Compound & Space group & Method & Remark & net magnetization [μB per atom] \\
\hline
orthorhombic Pb$_2$OICl & #67 & r2SCAN+rVV10 & - & 0.00 \\
CrCl & Fm-3m & r2SCAN+U & - & 0.00 \\
orthorhombic LaEu$_2$Pd$_4$As$_4$ & #47 & DFT (r2SCAN) & the magnetic order is undecided & 1.25 \\
orthorhombic KTlI$_2$ & #35 & DFT (r2SCAN) & - & 0.00 \\
rhombohedral Li$_3$Co$_5$O$_8$ & #166 & r2SCAN+U & - & 0.00 \\
orthorhombic Na$_2$PdTe$_2$ & #71 & hybrid DFT (HSE06) & - & 0.00 \\
rhombohedral LiCoPdF$_6$ & #146 & DFT (PBE) & - & 0.22 \\
YBiO2I2 & P4mm & r2SCAN+rVV10 & - & 0.00 \\
tetragonal YGe$_2$ & #141 & DFT (r2SCAN) & - & 0.00 \\
trigonal BaAs$_2$O$_6$ & #162 & DFT (r2SCAN) & - & 0.00 \\
rhombohedral Ni$_8$Zn$_2$Al$_3$Si$_3$ & #146 & DFT (PBE) & - & 0.00 \\
H5As3O10 & P1 & DFT (r2SCAN) & - & 0.00 \\
triclinic CuMg$_4$Ni$_2$O$_8$ & #2 & DFT (r2SCAN) & - & 0.00 \\
Li2NbV3O8 & P4332 & r2SCAN+U & the magnetic order is undecided & 0.43 \\
hexagonal GdPt$_2$Sn & #194 & r2SCAN+rVV10 & the magnetic order is undecided & 1.80 \\
monoclinic LiAlP$_2$S$_6$ & #15 & r2SCAN+rVV10 & - & 0.00 \\
trigonal VPdP$_8$ & #163 & DFT (r2SCAN) & - & 0.10 \\
WF3 & Pnma & r2SCAN+U+rVV10 & - & 0.00 \\
AlPuO2(OH)4·2H2O & C2 & r2SCAN+rVV10 & the magnetic order is undecided & 0.17 \\
orthorhombic TaSe$_2$ & #44 & DFT (PBE) & - & 0.00 \\
orthorhombic TiH$_3$ & #58 & DFT (r2SCAN) & - & 0.00 \\
orthorhombic TaNb$_3$Be$_2$B$_2$ & #25 & DFT (r2SCAN) & - & 0.00 \\
VTcBr6 & P-31m & r2SCAN+U+rVV10 & - & 0.75 \\
rhombohedral InF$_3$ & #167 & PBE0 & - & 0.00 \\
GdSc2B6 & P6/mmm & DFT (r2SCAN) & - & 0.82 \\
monoclinic MgFe$_4$MoO$_8$ & #12 & r2SCAN+U & - & 0.00 \\
cubic La$_4$Mg$_3$FeNi$_{16}$ & #215 & DFT (r2SCAN) & - & 0.29 \\
monoclinic Li$_2$SnS$_3$ & #15 & DFT (r2SCAN) & - & 0.00 \\
tetragonal AgLaSe & #129 & DFT (r2SCAN) & - & 0.00 \\
orthorhombic VCo$_2$B$_4$ & #71 & DFT (r2SCAN) & - & 0.00 \\
VMoF6 & Imma & r2SCAN+U & - & 0.62 \\
NbRuPd2 & P4/mmm & DFT (r2SCAN) & - & 0.00 \\